First-principles data

formula  symmetry  case  functional  remark  result
LaCu2P2  Fmmm  -  r²SCAN  -  D(E) averaged from about 0.4 eV below to about 0.4 eV above EF 0.360 states/eV per atom
orthorhombic Ta₆W₅Ru  Immm  neutral ruthenium-on-tungsten antisite (site 3 of 3), 24-atom simulation cell  r²SCAN  -  D(E) averaged from about 0.4 eV below to about 0.4 eV above EF 0.485 states/eV per atom
orthorhombic WCo₅Pt₆(010) surface  Cmmm  5.7 Å thick layer  r²SCAN  -  D(E) averaged from about 0.2 eV below to about 0.2 eV above EF 0.754 states/eV per atom; spin polarization near the Fermi level -48.75 %; largest local magnetic moment (spin contribution) 2.157 μB
monoclinic Ca₃PtPd₂Ni₆  C2/m  gold on the nickel site, 1 out of 18  r²SCAN  -  D(E) averaged from about 0.4 eV below to about 0.4 eV above EF 0.710 states/eV per atom; spin polarization near the Fermi level -46.49 %; net magnetic moment of the simulation cell (spin only) 8.06 μB; largest local magnetic moment (spin contribution) 0.571 μB
monoclinic Mn₃Co₂Pt₂Ni₅  Pm  -  GAM  -  D(E) averaged from about 0.4 eV below to about 0.4 eV above EF 1.040 states/eV per atom; spin polarization near the Fermi level -45.72 %; largest local magnetic moment (spin contribution) 3.560 μB
orthorhombic Ca₃FeN₃  Cmcm  -  GGA-PBEsol  -  magnetic moment per atom 0.31 μB/atom
Hf₃Ti₂In  -  slab cut parallel to the (010) plane, approximately 13 Å in thickness, {110}-oriented in the parent tetragonal frame, manganese in place of the outermost titanium  GGA-PBEsol  -  work function φ 3.85 eV
monoclinic MgCd₂Zn₅O₈  Pm  neutral cadmium vacancy (site 1 of 2), 32-atom simulation cell  PBE0  -  calculated HOMO-LUMO gap 1.452 eV; net magnetic moment of the simulation cell (spin only) 2 μB; largest local magnetic moment (spin contribution) 0.620 μB
tetragonal WGe₂  I4/mmm  zirconium on the tungsten site, 1 out of 9  r²SCAN  -  D(E) averaged from about 0.4 eV below to about 0.4 eV above EF 0.266 states/eV per atom
RhCu6Ag2  Imm2  -  r²SCAN+SOC  doubtful: it includes the strain energy of another functional's geometry  formation energy from the elements 0.10 eV per atom
monoclinic Hf₂Nb₃C₅  C2/m  -  r²SCAN  -  D(E) averaged from about 0.4 eV below to about 0.4 eV above EF 0.280 states/eV per atom
cubic MgFeIr₂(110) surface  Fm3̄m  4.3 Å thick layer  GGA-PBEsol  -  surface formation energy 1.82 J/m^2